Simulation summary

Calculations on NH adlayer on the Ir(100) surface (1.19 nm² cell) with rev-vdW-DF2 yield a mean formation energy per adsorbate at 13.4 per nm², against NH₃(g) and H₂(g) of 0.44 eV.
With HISS, we obtain for a-In-Ga-Zn-O (In:Ga:Zn = 2:1:2) containing an O_i defect (remark: a learned potential made the glass; not checked against measurements; it may sooner change its charge at some sites; a lower hop is often missed) a standard deviation over sites of the lowest single-hop barrier (charge -2, the spare oxide ion moves on) of 0.32 eV.
With harmonic transition-state theory on optB88-vdW//rev-vdW-DF2, we obtain for the reaction SiFCH3* → CH3* + SiF* on Pt(111) (remark: the same calculation in rev-vdW-DF2 missed its lab check on barriers) a 200 °C forward rate constant, log10(k/s⁻¹) of 5.2, a 300 °C forward rate constant, log10(k/s⁻¹) of 6.4, a 400 °C forward rate constant, log10(k/s⁻¹) of 7.3 and a log₁₀(k_−1/s⁻¹), reverse step, per site with θ = 1 for each reacting adsorbate, T = 300 °C of 4.7.
Calculations on an In atom (bonded to 4 O at 2.04 to 2.32 Å and 1 Zn at 2.95 Å; 2.0 Å from the defect's centre; 7.0 Å into the amorphous In3GaZn2O8 from the interface) at an O vacancy (charge 0; 5.2 Å into the amorphous In3GaZn2O8 from the interface) in a stack of bilayer of a-Al₂O₃ on top of a-In₃GaZn₂O₈ with DFT-HSE06 (remark: one small model of the interface) yield an IAO-derived net atomic charge q(In) in the ground state of 0.69 e.
With DFT-r2SCAN, we obtain for the Hᵢ-Sc(Si) associate in 4H-SiC (4H polytype, charge 0, on the Si site with 4 C at 1.88 to 1.89 Å) (remark: such values missed their lab check) an initial-state C 1s core-level binding energy shift relative to the pristine crystal for an atom 0.5 Å from the defect center of 0.50 eV, an initial-state Si 2p core-level binding energy shift relative to the pristine crystal for an atom 2.0 Å from the defect center of 0.31 eV, a Si 2p binding-energy shift from the defect-free crystal in the initial-state approximation (average of 2 atoms 2.1 Å from the defect center) of 0.31 eV, an initial-state C 1s core-level binding energy shift relative to the pristine crystal for an atom 3.0 Å from the defect center of 0.33 eV, a ΔEB(C 1s) relative to the perfect crystal (initial state, mean of 2 atoms 3.1 Å from the defect centre, 3rd highest value among 3 kinds of site there) of -0.84 eV and an initial-state C 1s core-level shift (ΔBE) from pristine bulk for one atom in the shell 3.1 Å from the defect center, ranked 2nd of the shell's 3 site classes by decreasing value of -0.77 eV.
With r2SCAN+rVV10, we obtain for the band of the bend of OH bonded to Hf and Si (mixed with the Si-O stretch of OH bonded to Si; bend of OH bonded to Si; the higher in wavenumber of 2 such; 2 modes per cell) at the reacting site before the step Hf-O-H* + SiCl4 → Hf-O-SiCl3* + HCl (earlier: HfCl4 binds at O-H and loses Cl as HCl, then H2O replaces the grafted group's Cl with OH, releasing HCl (three times)) on α-cristobalite SiO2(101) with 4.9 single silanols per nm² (1.6 nm² cell) a relative contribution of the named vibration to the band of 36 %.
With HSE06-D3(BJ)//r2SCAN+rVV10, we obtain for the ligand transfer F* + Al(CH3)3 → CH3* + AlF(CH3)2, which hands CH3 to a top Zr atom (originally bonded to 6 F) on β-ZrF4(100) (1.54 nm² cell) (remark: not checked against measurements) an energy of the most strongly bound state found relative to the separated reactants of -1.79 eV and a reaction energy from the most strongly bound state found to the separated products of 2.01 eV.
Calculations on the Be(Hf) defect in ordered Hf₀.₅Zr₀.₅O₂ (space group P1̄, triclinic) (an ordered alloy, with the pure elements as reservoirs) with r2SCAN with HSE06 band edges (remark: not checked against measurements) yield a formation energy (EF = Eg/2) of 5.92 eV and an equilibrium charge state for a mid-gap Fermi level of -2 e.
With DFT-r2SCAN, we obtain for an In atom (bonded to 5 O at 2.04 to 2.14 Å) in amorphous 2:3:1 indium-gallium-zinc oxide (defect-free, quenched sample 5) (remark: such values missed their lab check, which had only other elements; a learned potential made the glass) a ¹¹⁵In quadrupole coupling C_Q (eQV_zz/h) of 180 MHz and a ηQ of 0.56.
With r2SCAN-D4//ωB97X-D3(BJ), we obtain for Al(CH₃CH(CH₃)O)(CH₃O)(CH₃) + CH₃OH → Al(CH₃CH(CH₃)O)(CH₃O)₂ + CH₄ (gas phase) a 298 K reaction enthalpy of -133.0 kJ mol⁻¹.
With harmonic transition-state theory on optB88-vdW//rev-vdW-DF2, we obtain for the reaction Zr(CH3)Cp2Cl* + H* → ZrCp2Cl* + CH4* on Al-terminated D023-ZrAl3(110) (remark: the same calculation in rev-vdW-DF2 missed its lab check on barriers) a log₁₀(k_−1/s⁻¹), reverse step, per site with θ = 1 for each reacting adsorbate, T = 300 °C of -2.3.
With DFT-r2SCAN, we obtain for the Va(O)-Si(Y) associate in cubic Y₂O₃ (charge -1, C1 symmetry, local vibrational mode: the highest of 2, an asymmetric O-Si-O stretch) (remark: its lab check passed, but had no case like this) a Δω_harm (²⁸Si→³⁰Si at defect Si) of -7.6 cm-1.
With PBE0-D3(BJ)/SMD//B3LYP-D4, we obtain for the aqueous cleavage of the Si-O bond of Si(OSiH3)2(O⁻)-OSiH3 (a cluster model of SiO2 in an alkali) by HF2⁻ (3 further explicit waters, etchant at 1 mol/L, associative path) (remark: this method missed its lab check; the change with temperature is unreliable; continuum solvation is poor at so high a charge) a base-10 logarithm of the per-bond Eyring rate in s⁻¹ at 80 °C and an etchant concentration of 1 mol L⁻¹ of 3.6.
Calculations on the Na(Ga) defect in GaAs (charge -1, spin 1/2, about C3v symmetry, nucleus: As with 4 Ga at 2.45 to 2.46 Å, 3.59 Å from the atom with the most spin, mean of 3 alike) with DFT-HSE06 (remark: the isotropic part lacks core polarization; in a test radical the isotropic part was over 25% off the all-electron value) yield a smallest-magnitude principal value of the ⁷⁵As hyperfine tensor of 12.8 MHz, a ⁷⁵As A-tensor principal value (second largest in magnitude) of 14.5 MHz and a principal HFCC A(⁷⁵As), greatest in magnitude of 70.2 MHz.
Calculations on oxygen vacancy near the a-Al₂O₃/a-SiO₂ interface (0.5 Å into the amorphous SiO2 from interface 1, total charge 0, reaction: the O vacancy + H2 → 2 H on its cations) with r2SCAN+rVV10 + transition-state theory with a kT/h prefactor (remark: one path at one site in one model; not checked against measurements) yield a lg(kf/s⁻¹), ZPE-corrected, at 125 °C of -18.0, a lg(kf/s⁻¹), ZPE-corrected, at 400 °C of -5.2, a base-10 logarithm of the reverse rate constant (s⁻¹) including zero-point energy at 125 °C of -20.4 and a base-10 logarithm of the reverse rate constant (s⁻¹) including zero-point energy at 400 °C of -6.6.
Calculations on a Ga atom (bonded to 4 O; 3.68 Å from the defect) at an O vacancy holding two H (charge 0; as two H on metals; the missing O was bonded to 1 In and 3 Zn; nearest metals Zn at 1.8 Å, In at 1.9 Å, Zn at 2.0 Å, Zn at 3.2 Å and Zn at 3.2 Å) in underdense amorphous InGaZnO₄ of density 4.75 g/cm³ with HSE06 on r2SCAN geometries (remark: such values missed their lab check; a learned potential made the glass; includes a lasting rearrangement of the glass) yield a C_Q(⁷¹Ga) of 27.1 MHz.
Calculations on the etch step (*N)2Si(OH)2 + H2O(g) + H2O(g) → (*N)Si(OH)3 + *NH + H2O(g) (H2O breaking the Si-N back bond, with a second H2O as the proton's relay; once the site has reacted with 1 H2O) on (101̄0) surface of β-Si₃N₄ terminated by NH₂ (4.5 nm⁻²) and NH (4.5 nm⁻²) (1.32 nm² cell) with rev-vdW-DF2//r2SCAN+rVV10 (remark: not checked against measurements; a better way to the gas may need less) yield a desorption energy of the gas-phase product of 0.47 eV.
With transition-state theory on RPBE//r2SCAN+rVV10, we obtain for the etch step *RuOCl2 + *Cl → RuOCl3(g) (the Ru is an adatom, and takes Cl from the terrace) on Ru(10-10) with 1.1 Cl per nm² on its terrace (0.92 nm² cell) (remark: not checked against measurements; its electronic state is in doubt; r2SCAN+rVV10's magnetism here may be an artefact; the products lie above the transition state) a log10(k [s⁻¹]) of the activated step at 25 °C of 4.1, a log10(k [s⁻¹]) of the activated step at 250 °C of 7.8 and a log10(k [s⁻¹]) of the activated step at 600 °C of 9.8.
Calculations on (001)-oriented polar orthorhombic Hf₀.₅Zr₀.₅O₂ (space group Pca2_1) between short-circuited titanium-terminated TiN(111) electrodes (8 cation planes thick, ordered alloy, rock-salt TiN strained to fit the film, abrupt single-domain model, polarization counted from cubic fluorite, with 1/2 H added for each outermost cation at its top interface, polarized toward the top interface, at the interface that the polarization points toward) with r2SCAN+rVV10 (remark: not checked against measurements) yield a height of the film's outermost O atom relative to its last cation plane of 1.25 Å.
Calculations on 4H-SiC (P63mc) with O on 6.25% of the C sites (3.0×10²¹ cm⁻³) (periodic array of neutral dopants, site beside 4 Si (hexagonal), at the undoped r2SCAN lattice, site symmetry m, no spin-orbit coupling) with TASK on r2SCAN geometries (remark: not checked against measurements; the structure may be peculiar to so small a cell; another form is close in energy, and other methods may prefer it) yield a computed mean in-gap impurity-band position ⟨EIB⟩ − E_VBM of 1.42 eV, a computed energy of the in-gap impurity band bottom with respect to the valence band edge of 0.35 eV, a computed maximum energy of the in-gap impurity band (IB), referenced to Ev of 1.94 eV, a fractional occupation of the impurity band in the band gap of 100 %, a projection of the in-gap impurity band onto the O atom of 5 % and a contribution from the neighbours of O to the impurity band in the band gap of 43 %.
Calculations on the reaction Rh(Me-amd)(CO)2* → Rh(Me-amd)(CO)* + CO* on Rh(111) precovered with 5.1 C2H5 per nm² (1.57 nm² cell, Me-amd: N,N'-dimethylacetamidinate) with optB88-vdW//rev-vdW-DF2 (remark: the same calculation in rev-vdW-DF2 missed its lab check on clean surfaces' barriers; a ligand is bound by another atom than usual) yield an activation energy (Ea) relative to the adsorbed reactant state of 0.10 eV.
With ωB97X-D3(BJ), we obtain for the gas-phase conversion of SiCl(CH₃)(NH₂)₂ to SiCl(NH₂)₃ via protonolysis by NH₃ with release of CH₄ a reaction entropy ΔSr (298 K, 1 bar) of -18.2 J/(mol K) and a ΣZPE(products) − ΣZPE(reactants) of 0.7 kJ mol⁻¹.
With DFT-PBEsol, we obtain for B3-type ZnS with Ca at 4.17% cation-site occupancy (stress-free, one quasi-random Zn46Ca2S48 cell) (remark: the same calculation in HSE06 missed its lab check) a computed energy gap (counting any defect levels) of 2.10 eV.
With HISS, we obtain for three-coordinated Si defect (2 × Si, 1 × O neighbors) near the interface of Si(001) with HfSiO₄ (0.7 Å into the Si from interface 1, the upper (001) face of Si against HfSiO4, total charge 0, reaction: Si-H → H in one of that atom's back bonds) (remark: one path at one site in one model; the same calculation in HSE06 missed its lab check) an ETS − EIS of 2.24 eV.
With rev-vdW-DF2, we obtain for Ru(EtCp)2 adsorbed on bare β-Mo2N(001) (coverage 0.69 per nm², intact) (remark: partly dissociated, with a bond stretched by over 18%; the surface is metastable, as it has a lower form) a shortest bond length between an Ru atom of the adsorbate and an Mo atom of the surface of 2.36 Å.
Calculations on a single Ta atom adsorbed on the Al(111) surface at a biaxial tensile strain of 3% with transition-state theory on r2SCAN+rVV10 (remark: not checked against measurements; the prefactor is assumed, and may be tenfold off) yield an exchange frequency per pathway with a surface atom at 25 °C of 1.7e+10 s⁻¹, an exchange frequency per pathway with a surface atom at 100 °C of 7.1e+10 s⁻¹ and an exchange frequency per pathway with a surface atom at 250 °C of 3.8e+11 s⁻¹.
Calculations on a Ga atom (bonded to 4 O; 3.47 Å from the defect) at an O vacancy (charge 0; the missing O was bonded to 3 Ga; nearest metals Ga at 1.4 Å, Ga at 1.7 Å, Ga at 2.4 Å, Ga at 3.5 Å and In at 3.6 Å) in amorphous 1:4:1 indium-gallium-zinc oxide with LAK on r2SCAN geometries (remark: such values missed their lab check; a learned potential made the glass) yield a C_Q(⁷¹Ga) of -11.6 MHz.
With ωB97M-V/C-PCM//B3LYP-D4, we obtain for the aqueous cleavage of the Si-O bond of SiF3-OSiH3 (a cluster model of SiO2) by F⁻ (6 further explicit waters, etchant at 1 mol/L, associative path) (remark: this method missed its lab check) a ΔG of the product complex vs. separated reactants (25 °C) of -31.8 kJ mol⁻¹.
Calculations on an O atom (of a hydroxyl; neighbours Ga at 1.93 Å (which has 4 O), Ga at 2.03 Å (5 O), In at 2.46 Å (6 O); H at 0.997 Å; 1.0 Å from the defect) at interstitial H (charge +1; as a hydroxyl; nearest metals Ga at 2.5 Å, In at 2.6 Å, Ga at 2.6 Å, Ga at 2.7 Å and In at 2.8 Å) in In-Ga-O in the amorphous phase (In:Ga at. ratio 1:5) (1 eV broadening, energy scale calibrated to ZnO's measured peak) with r2SCAN with a full core hole (remark: not checked against measurements; a learned potential made the glass) yield an O K-edge absorption intensity at the top of peak 1 of 2 (as a cross section) of 1.06 Mb and a cross section at the 2nd of 2 maxima in the O K-edge NEXAFS of 1.48 Mb.
With transition-state theory on rev-vdW-DF2//r2SCAN+rVV10, we obtain for the etch step *Ga + *NH2 + HI(g) → *Ga-I + NH3(g) (HI turning NH2 into NH3) on GaN(0001) with a mixed termination of 75% Ga–NH₂ and 25% Ga–NH₃ (1.05 nm² cell) (remark: not checked against measurements; a higher saddle may lie on the way; the polar slab has an unscreened field; the saddle covers only a later part of the step; the saddle may be that of another motion) a base-10 logarithm of the forward rate per unoccupied site in s⁻¹, from the gas at 1 Torr, 25 °C of -2.3, a base-10 logarithm of the forward rate per unoccupied site in s⁻¹, from the gas at 1 Torr, 250 °C of -0.9, a base-10 logarithm of the forward rate per unoccupied site in s⁻¹, from the gas at 1 Torr, 600 °C of -0.2, a log10 of the first-order rate constant for the step from the initial state, in s⁻¹, at 25 °C of -5.5, a log10 of the first-order rate constant for the step from the initial state, in s⁻¹, at 250 °C of 2.0 and a log10 of the first-order rate constant for the step from the initial state, in s⁻¹, at 600 °C of 6.0.
Calculations on the Sr(In) defect in InP (charge -1, no free-carrier scattering, 1e20 defects/cm³) with r2SCAN + T-matrix and Boltzmann transport (remark: this method missed its lab check on dopants that give free carriers) yield an average phonon-defect scattering rate at 0.5 THz due to the mass difference only of 0.0029 ns⁻¹, an average phonon-defect scattering rate at 1 THz due to the mass difference only of 0.062 ns⁻¹, an average phonon-defect scattering rate at 1.5 THz due to the mass difference only of 0.60 ns⁻¹, an average phonon-defect scattering rate at 2 THz due to the mass difference only of 4.9 ns⁻¹ and an average phonon-defect scattering rate at 3 THz due to the mass difference only of 15 ns⁻¹.
With DFT-PBEsol, we obtain for the band of the antisymmetric deformation of CH3 bonded to Mo and Si (mixed with the umbrella of CH3 bonded to Mo and Si; the lower in wavenumber of 2 such; 2 modes per cell) at the reacting site before the step F* + SiMe3* → SiMe3F (earlier: SiMe3F dissociates at its bond to F) on bare molybdenum (110) substrate (1.1 nm² cell) (remark: not checked against measurements) an IR intensity per cell with the field normal to the surface of 0.3 km/mol.